Computed values

| formula | space group | system | method | remark | result |
|---|---|---|---|---|---|
| trigonal As2Ge2Te5 | #164 | uniaxial strain ∥ [11-20]: -0.75% | vdW-DF-cx | - | atomic volume 27.0 A^3/atom |
| tetragonal As4CdSi2Zn | #82 | under biaxial strain of +2% in the (100) plane, other dimensions fixed | PET-MAD-S 1.6 (machine-learned potential) | - | strain energy E_s 8.088 meV atom⁻¹; mean in-plane normal stress in the tension-positive convention 2.714 GPa |
| monoclinic BaHfLi2SSe3 | #8 | - | HSE | - | average electron effective mass 0.73 m_e |
| tetragonal CaRuCuSi2 (calcium ruthenium copper silicide) | #119 | - | HSE | - | single-crystal elastic constant C33 187.8 GPa; single-crystal elastic constant C44 77.47 GPa; Poisson's ratio (Hill) 0.260; longitudinal sound velocity v_l (polycrystalline) 6.230 km s⁻¹; v_t (polycrystal) 3.550 km s⁻¹; Debye temperature derived from elastic moduli 463.1 K |
| KTiF2BrCl | I4/mmm | - | r2SCAN+SOC | - | D(E) averaged from about 0.4 eV below to about 0.4 eV above E_F 0.368 states/eV per atom; highest spin magnetic moment among all atomic sites 0.955 μB; largest magnitude of the atomic orbital moment μ_L 0.040 μB |
| orthorhombic Ni-Pt-Cu compound NiPt2Cu | #47 | - | SevenNet-0 (machine-learned potential) | without LO-TO splitting | ω_max(Γ) 221 cm^-1 |
| triclinic AlGaSSe2TeZn | #1 | - | HSE | - | compression modulus 41 GPa |
| trigonal C4Nb2SiTi | #156 | uniaxial strain ∥ [11-20]: +1.6% | GGA-PBEsol | without LO-TO splitting | ω_max(Γ) 699 cm^-1 |
| monoclinic Ba2LaNbO6 (barium lanthanum niobium oxide) | #12 | - | SevenNet-0 (machine-learned potential) | - | formation energy per atom -3.02 eV/atom |
| orthorhombic CaSr3S4 (calcium strontium sulfide) | #65 | - | HSE | - | calculated smallest valence-to-conduction band gap at the same k-point 3.439 eV |
| orthorhombic SrZn2GaGe (strontium zinc gallium germanide) | #44 | - | r²SCAN | - | calculated VBM–CBM gap 0.00 eV |
| tetragonal Ir-Rh-Pt compound IrRhPt10 | #139 | (001) plane strained biaxially by -1.5% | HSE | - | D(E) averaged from about 0.4 eV below to about 0.4 eV above E_F 1.081 states/eV per atom; strain energy E_s 6.789 meV atom⁻¹; mean in-plane normal stress in the tension-positive convention -5.129 GPa |
| orthorhombic Ti-Zr compound TiZr | #51 | - | HSE | doubtful: it includes the strain energy of another functional's geometry | formation energy per atom 0.06 eV/atom |
| hexagonal BMg3N3 | #176 | - | AM05 | - | hole effective mass m_h* harmonically averaged over directions 1.955 m_e; E − E(P4/mmm) -58.94 meV atom⁻¹ |
| CdGa2Se2Te2 | C2 | - | DFT-LDA | - | atomic volume 27.3 A^3/atom |
| tetragonal Mg-Cu-Zn compound Mg6CuZn | #139 | - | mBEEF | - | D(E) averaged from about 0.2 eV below to about 0.2 eV above E_F 0.364 states/eV per atom |